First-principles data

We ran DFT-PBEsol on Hf2ZrW3N6 (P-6) and found that its crystal density is 13.04 g/cm³, its mean NN distance is 2.058 Å, its unit-cell parameter a is 5.230 Å, its c is 5.824 Å, its avg. distance from Hf to its 6 NNs is 2.198 Å and its avg. distance from Zr to its 6 NNs is 2.205 Å. We ran PBE+D3(BJ) on Nb1 Te4 W1 (Pmn2₁, No. 31) and found that its unit-cell parameter a is 3.495 Å, its lattice constant b is 6.456 Å, its c is 13.12 Å, its crystal density is 8.827 g/cm³, its mean NN distance is 2.752 Å and its avg. interlayer spacing is 6.562 Å. We ran DFT-PBEsol on the (111) facet of L12 MnZn₃ (Pm-3m, No. 221) (4.4 Å film) (remark: not the ground state; doubtful: it includes the strain energy of another functional's geometry) and found that its specific surface energy is 1.27 J m⁻². When Bi4 Cd1 Si2 Zn1 (I-4, No. 82) is calculated with PW91, the electronic density of states near the Fermi level (within about 0.4 eV) is 0.110 states/eV per atom.